Computed values

With HSE06-D3(BJ)//r2SCAN+rVV10 with a CCSD(T) cluster correction, we obtain for the etch step (*O)SiF3 + CF2(g) → SiF3-CF2-*O (CF2 inserting into the Si-O back bond; once the site has reacted with 2 HF) on amorphous SiO2 with 4.1 F per nm² (at a site with one Si that starts bonded to F at 1.56, F at 1.57, F at 1.57 and O at 1.60 Å, whose 1.60 Å bond breaks, 1.45 nm² cell) (remark: not checked against measurements; one patch of a glass that a learned potential made; one site of one small amorphous model; the surface is metastable, as it has a lower form) an adsorption energy of the pre-reaction complex (negative if exothermic) of -0.23 eV and a ΔE (separated reactants → product) of -0.05 eV.
With RPBE//r2SCAN+rVV10, we obtain for the reaction O-H* + SiH2(NEt2)2 → O-SiH2(NEt2)* + HNEt2 (first ligand exchange) on hydroxylated monoclinic HfO2(001), with 7.6 bridging OH per nm² (1.06 nm² cell) (remark: not checked against measurements) an energy of adsorption of the unreacted species (exothermic taken as negative) of 0.79 eV, a reaction energy from separated reactants to separated products of 0.45 eV, an overall reaction energy at the most favourable site found (isolated reactants → isolated products) of -0.25 eV, an energy of the adsorbed products relative to the separated reactants, prior to desorption of 0.80 eV and a desorption energy of the gaseous byproduct of -0.36 eV.
Calculations on the reaction N-H* + ZrCl4 → N-ZrCl3* + HCl (first ligand exchange) on TiN(111), with a full layer of NH in the places of the next N (0.93 nm² cell) with r2SCAN+rVV10 (remark: not checked against measurements) yield a precursor-state adsorption energy before reaction (negative = bound) of -1.65 eV, a reaction energy from separated reactants to separated products of -1.15 eV, a ΔE_rxn from the separated reactants to the adsorbed products, prior to desorption of -1.58 eV and a desorption energy E_des (gaseous product) of 0.43 eV.
With HSE06-D3(BJ)//r2SCAN+rVV10 with a ωB97M-V cluster correction, we obtain for the reaction Ge2H6(g) → GeH3* + GeH3* (dissociative adsorption; GeH3 goes to the Ge atom and GeH3 to the Ga atom) at the two atoms of one dimer (bare Ge and bare Ga) on 2×1-reconstructed Ge(001), otherwise H-terminated (2.56 nm² cell) (remark: not checked against measurements) a precursor-state adsorption energy before reaction (negative = bound) of -0.66 eV.
With r2SCAN+rVV10, we obtain for the etch step (*Ge)2(*GeH)Ge(OH) + HF(g) → (*Ge)(*GeH)GeF(OH) + *GeH (HF breaking the Ge-Ge back bond) on Ge(100)-(2×1), with one H on each dimer atom (1.28 nm² cell) (remark: not checked against measurements) an adsorption energy of the pre-reaction complex (negative if exothermic) of -0.68 eV and a ΔE (separated reactants → product) of 0.02 eV.
With RPBE//r2SCAN+rVV10, we obtain for the reaction AsH2C(CH3)3(g) → AsHC(CH3)3* + H* (dissociative adsorption; AsHC(CH3)3 goes to the Ga atom and H to the P atom) at two bonded surface atoms (bare Ga and bare P) on bare GaP(110) (1.25 nm² cell) (remark: not checked against measurements) an energy of adsorption of the unreacted species (exothermic taken as negative) of -0.12 eV and a product energy relative to the isolated reactants of -0.18 eV.
Calculations on the etch step (*N)2ZrF2 + HF(g) → (*N)ZrF3 + *NH (HF breaking the Zr-N back bond; once the site has reacted with 1 HF; Zr in place of the reacting Si atom; the site also has a dative bond to *NH; the site also has a dative bond to *NH2) on β-Si3N4(0001) with 6.0 NH2 and 6.0 NH per nm² (1.50 nm² cell) with RPBE//r2SCAN+rVV10 (remark: not checked against measurements) yield an adsorption energy of the pre-reaction complex (negative if exothermic) of -0.45 eV and a ΔE (separated reactants → product) of -1.24 eV.
Calculations on the reaction GeH3CH3(g) → GeH2CH3* + H* (dissociative adsorption) at facing atoms of two dimer rows (bare Si and bare Si) on bare Si(001)-2×1 surface (2.36 nm² cell) with RPBE//r2SCAN+rVV10 (remark: not checked against measurements) yield a precursor-state adsorption energy before reaction (negative = bound) of 0.01 eV.
Calculations on the etch step *Ta + *OH + HBr(g) → *Ta-Br + H2O(g) (HBr turning OH into H2O) on OH-terminated amorphous Ta2O5 (4.7 OH nm⁻²) (at a site with one Ta that starts bonded to O at 1.86, O at 1.90, O at 1.93, O at 1.97, O at 2.16 and O at 2.17 Å, 1.27 nm² cell) with HSE06-D3(BJ)//r2SCAN+rVV10 (remark: not checked against measurements; one patch of a glass that a learned potential made; the surface is metastable, as it has a lower form) yield an adsorption energy of the pre-reaction complex (negative if exothermic) of -0.52 eV, a reaction energy from separated reactants to separated products of -0.45 eV, a ΔE_rxn (separated reactants → separated products, best site found) of -0.68 eV and a ΔE (separated reactants → adsorbed products) of -0.60 eV.
With r2SCAN+rVV10, we obtain for the ligand transfer F* + HI → I* + HF, which hands I to the added Al atom (originally bonded to 5 F) on α-AlF3(01-12) with one added AlF3 unit (1.92 nm² cell) (remark: not checked against measurements) an adsorption energy of the unreacted molecule (negative = exothermic) of -0.84 eV, a reaction energy from the separated reactants to the separated products of 0.50 eV, a ΔE_rxn (separated reactants → adsorbed products, before desorption) of -0.04 eV and a desorption energy of the product molecule of 0.54 eV.
Calculations on the reaction NH3(g) + CH3* → NH2* + CH4(g) (exchange with a surface group; the molecule's H atom bonds to the surface group's C atom, and the rest of the molecule stays on the surface) at a surface Ga atom on biaxially strained GaN(10-10) (+1.5% in plane, otherwise clean) (a neighbouring N bears H, 1.35 nm² cell) with RPBE//r2SCAN+rVV10 (remark: not checked against measurements) yield a precursor-state adsorption energy before reaction (negative = bound) of -0.96 eV, a reaction energy from separated reactants to separated products of -0.36 eV and a ΔE_rxn from the separated reactants to the adsorbed products, prior to desorption of 0.26 eV.
Calculations on the etch step O2(g) → 2 O (each on 2 C) (O2 breaking its O-O bond) on free sheet of graphene (1.30 nm² cell) with r2SCAN+rVV10 (remark: not checked against measurements) yield an adsorption energy of the unreacted molecule (negative = exothermic) of -0.12 eV and a ΔE_rxn (separated reactants → product) of 1.86 eV.
With rev-vdW-DF2//r2SCAN+rVV10, we obtain for the etch step *PH + HCl(g) → Cl (on 1 In) + *PH-H (HCl splitting its H-Cl bond; once the site has reacted with 1 HCl) on uncovered InP (110) crystal face (1.47 nm² cell) (remark: not checked against measurements) an adsorption energy of the pre-reaction complex (negative if exothermic) of -0.80 eV and a ΔE (separated reactants → product) of -0.49 eV.
With HSE06-D3(BJ)//r2SCAN+rVV10, we obtain for the reaction NH3(g) + CH3* → NH2* + CH4(g) (exchange with a surface group; the molecule's H atom bonds to the surface group's C atom, and the rest of the molecule stays on the surface) at a surface B atom next to N on otherwise uncovered (10-10) surface of GaN (a neighbouring N bears H, 1.32 nm² cell) (remark: not checked against measurements) a precursor-state adsorption energy before reaction (negative = bound) of -1.66 eV, a reaction energy from separated reactants to separated products of -0.62 eV, a ΔE_rxn from the separated reactants to the adsorbed products, prior to desorption of -0.94 eV and a desorption energy E_des (gaseous product) of 0.31 eV.
With r2SCAN+rVV10, we obtain for the reaction O-AlMe(OiPr)* + H2O → O-Al(OH)(OiPr)* + CH4 (co-reactant's ligand exchange; following O-H* + AlMe2(OiPr) → O-AlMe(OiPr)* + CH4; the grafted Al is bonded to two O and one OH of the surface) on monoclinic ZrO2(001) bearing 7.5 bridging OH per nm² (hydroxylated) (1.07 nm² cell) (remark: not checked against measurements) an energy of adsorption of the unreacted species (exothermic taken as negative) of -1.04 eV, a reaction energy from separated reactants to separated products of -1.10 eV, an overall reaction energy at the most favourable site found (isolated reactants → isolated products) of -1.63 eV, an energy of the adsorbed products relative to the separated reactants, prior to desorption of -1.26 eV and a desorption energy of the gaseous byproduct of 0.16 eV.
Calculations on the reaction O-H* + Ga2Cl6 → O-Ga2Cl5* + HCl (first ligand exchange) on hydroxylated α-Al2O3(0001), with 15.3 bridging OH per nm² (1.37 nm² cell) with rev-vdW-DF2//r2SCAN+rVV10 (remark: not checked against measurements; a bond of the adsorbed molecule has already changed) yield a precursor-state adsorption energy before reaction (negative = bound) of -2.17 eV.